Simulation summary

Q: What does HSE06 with spin-orbit coupling give for NbCoGe (space group F-43m)?
A: The theoretical band-gap energy is 1.6 eV.